| formula | system | method | remark | result |
|---|---|---|---|---|
| Hf–O bond cleavage in Hf(OH)3-OHf(OH)3 (a cluster model of HfO2) by H3PO4 in aqueous solution | 1 further explicit water, etchant at 1 mol/L, a path on which the metal first binds the new group | PBE0-D3(BJ)/SMD//B3LYP-D4 | this method missed its lab check; includes the metal's uptake of water; the metal may hold too few waters; forms with a further bridge, which can be much lower, were left out | ΔG(TS4) vs. separated reactants (Hf–O cleavage, 25 °C) -62.1 kJ mol⁻¹; G(product complex) − G(separated reactants) at 25 °C -71.2 kJ mol⁻¹ |
| HF2⁻-mediated Si–Si scission of SiF3-SiF3 (a cluster representing silicon) in aqueous medium | 3 further explicit waters, etchant at 1 mol/L, associative path | r²SCAN-D4/SMD//B3LYP-D4 | this method missed its lab check; in ωB97M-V/SMD it lies below a neighboring minimum, so is no barrier from that side | Gibbs free energy change at 25 °C from the separated reactants to transition state 4 (in which 2 H transfers occur) -60.4 kJ mol⁻¹ |
| aqueous Si-N bond scission in Si(NH2)2(OH)-NH2 (a cluster representing silicon nitride) by H3PO4 in the presence of H3O⁺ | 3 further explicit waters, etchant at 1 mol/L, its parts already together, associative path | ωB97M-V/SMD//B3LYP-D4 | this method missed its lab check; in ωB97M-V/SMD it lies below a neighboring minimum, so is no barrier from that side | relative Gibbs energy of TS4 (hydrogen transfer, 25 °C, separated reactants taken as zero) -124.9 kJ mol⁻¹ |
| aqueous cleavage of the Ge-O bond of GeF3-OSi(OH)3 (a cluster model of a silicate of Ge) by water | 3 further explicit waters, in pure water, associative path | LC-ωPBE-D3(BJ)/SMD//B3LYP-D4 | this method missed its lab check; in ωB97M-V/SMD it lies below a neighboring minimum, so is no barrier from that side | relative Gibbs energy of TS4 (hydrogen transfer, 25 °C, separated reactants taken as zero) -18.2 kJ mol⁻¹ |
| Si-N bond breaking by F⁻(aq) in SiCN modeled as a SiF3-N(CH3)SiH3 cluster | 3 further explicit waters, etchant at 1 mol/L, associative path | DLPNO-CCSD(T)/CBS//B3LYP-D4 plus ωB97M-V/SMD solvation | this method missed its lab check | ΔG(TS4) vs. separated reactants (Si–N cleavage, 25 °C) -31.1 kJ mol⁻¹; G(product complex) − G(separated reactants) at 25 °C -51.9 kJ mol⁻¹ |
| Si-O bond-breaking step in wet etching of Al silicate by aqueous OH⁻ (cluster model SiF3-OAl(OH)2(H2O)) | 3 further explicit waters, etchant at 1 mol/L, associative path | ωB97M-V/C-PCM//B3LYP-D4 | this method missed its lab check; no saddle was found, so a constrained structure stands in for it; includes the metal's uptake of water; the metal may hold too few waters; forms with a further bridge, which can be much lower, were left out | ΔG(TS4) vs. separated reactants (Si–O cleavage, 25 °C) -56.2 kJ mol⁻¹ |
| the aqueous cleavage of the Si-N bond of Si(NH2)F2-NHSiH3 (a cluster model of silicon nitride) by HF with HCl | 3 further explicit waters, etchant at 1 mol/L, its parts already together, associative path | PBE0-D3(BJ)/SMD//B3LYP-D4 | this method missed its lab check | Gibbs free energy of TS4 (Si–N cleavage and H transfer) relative to the separated reactants at 25 °C -43.6 kJ mol⁻¹; G(product complex) − G(separated reactants) at 25 °C -104.4 kJ mol⁻¹ |
| HO2⁻-induced Si–O scission in Si(OH)F2-OSi(OH)3 (a cluster mimicking SiO2) in aqueous medium via a pathway that preserves the reagent's O–O bond | 3 further explicit waters, etchant at 1 mol/L, associative path | PBE0-D3(BJ)/SMD//B3LYP-D4 | this method missed its lab check; in ωB97M-V/SMD it lies below a neighboring minimum, so is no barrier from that side | ΔG(TS4) vs. separated reactants (Si–O cleavage, 25 °C) 9.8 kJ mol⁻¹ |
| the aqueous cleavage of the Si-O bond of Si(NH2)2(OH)-OSiH3 (a cluster model of silicon oxynitride) by HF with HCl | 3 further explicit waters, etchant at 1 mol/L, its parts already together, associative path | ωB97M-V/C-PCM//B3LYP-D4 | this method missed its lab check | Gibbs energy change from the isolated reactants to the fourth transition state (silicon–oxygen bond formation) at 25 °C -92.0 kJ mol⁻¹; relative Gibbs energy of intermediate 4 (adduct, 25 °C, separated reactants taken as zero) -112.2 kJ mol⁻¹; ΔG(INT5, adduct) at 25 °C relative to separated reactants -95.1 kJ mol⁻¹; free energy of the sixth intermediate, an adduct, with respect to the isolated reactants at 25 °C -85.7 kJ mol⁻¹; Gibbs energy of the seventh transition state relative to the separated reactants, Si-O breaks, 25 °C -80.6 kJ mol⁻¹; G(product complex) − G(separated reactants) at 25 °C -110.7 kJ mol⁻¹ |
| H2F3⁻-mediated Si–N bond breaking in the Si(NH2)2(OH)-N(SiH3)2 cluster model of silicon nitride in water | 3 further explicit waters, etchant at 1 mol/L, associative path | PBE0-D3(BJ)/SMD//B3LYP-D4 | this method missed its lab check; in ωB97M-V/SMD it lies below a neighboring minimum, so is no barrier from that side | relative Gibbs energy of TS4 (hydrogen transfer, 25 °C, separated reactants taken as zero) -3.9 kJ mol⁻¹; Gibbs energy change from the isolated reactants to the fifth transition state (H transfer) at 25 °C -2.7 kJ mol⁻¹ |
| aqueous-phase HF attack cleaving the Ge–N linkage of the GeF3-NH2 cluster representing an oxidized germanium nitride surface | 3 further explicit waters, etchant at 1 mol/L, associative path | LC-ωPBE-D3(BJ)/SMD//B3LYP-D4 | this method missed its lab check | fourth-TS Gibbs energy measured from the separated reactants, Ge-N breaks and 3 H transfers, 25 °C -2.3 kJ mol⁻¹; G(product complex) − G(separated reactants) at 25 °C -93.2 kJ mol⁻¹ |
| the aqueous cleavage of the Si-O bond of SiF3-OAl(OH)3⁻ (a cluster model of a silicate of Al) by H3PO4 | 3 further explicit waters, etchant at 1 mol/L, associative path | r²SCAN-D4/SMD//B3LYP-D4 | this method missed its lab check; includes the metal's uptake of water; the metal may hold too few waters; forms with a further bridge, which can be much lower, were left out | relative Gibbs energy of TS4 (hydrogen transfer, 25 °C, separated reactants taken as zero) -9.9 kJ mol⁻¹; relative Gibbs energy of intermediate 4 (adduct, 25 °C, separated reactants taken as zero) -11.3 kJ mol⁻¹; free energy of TS5 (Si-O bond breaking) at 25 °C with respect to the separated reactants 19.9 kJ mol⁻¹; G(product complex) − G(separated reactants) at 25 °C -13.4 kJ mol⁻¹ |
| the aqueous cleavage of the Si-O bond of Si(OH)2F-OSi(OH)3 (a cluster model of SiO2) by acid hydrolysis with H3O⁺ | 1 further explicit water, etchant at 1 mol/L, associative path | LC-ωPBE-D3(BJ)/SMD//B3LYP-D4 | this method missed its lab check; no saddle was found, so a constrained structure stands in for it; in ωB97M-V/SMD it lies below a neighboring minimum, so is no barrier from that side; with so few waters the separated reactants lie too high, so the etchant seems too reactive | ΔG(TS4) vs. separated reactants (Si–O cleavage, 25 °C) 87.6 kJ mol⁻¹ |
| the aqueous cleavage of the Si-O bond of SiF3-OZr(OH)3 (a cluster model of a silicate of Zr) by water | 3 further explicit waters, in pure water, associative path | PBE0-D3(BJ)/SMD//B3LYP-D4 | this method missed its lab check; in ωB97M-V/SMD it lies below a neighboring minimum, so is no barrier from that side; includes the metal's uptake of water; the metal may hold too few waters; forms with a further bridge, which can be much lower, were left out | relative Gibbs energy of TS4 (hydrogen transfer, 25 °C, separated reactants taken as zero) -8.5 kJ mol⁻¹ |
| aqueous hydrolysis of Si(OH)2F-OH at the Si–O linkage | 3 further explicit waters, in pure water, associative path | DLPNO-CCSD(T)/CBS//B3LYP-D4 plus ωB97M-V/SMD solvation | this method missed its lab check | ΔG(TS4) vs. separated reactants (Si–O cleavage, 25 °C) 37.2 kJ mol⁻¹; G(product complex) − G(separated reactants) at 25 °C 6.7 kJ mol⁻¹ |